DFT results

- Ba2Ag4AuGa3 (space group P-4m2): DFT (r2SCAN) imaginary part of the interband dielectric function at 0.5 eV 77, imaginary part of the interband dielectric function at 0.75 eV 56, imaginary part of the interband dielectric function at 1 eV 33, imaginary part of the interband dielectric function at 1.25 eV 23, imaginary part of the interband dielectric function at 1.5 eV 18, imaginary part of the interband dielectric function at 2 eV 14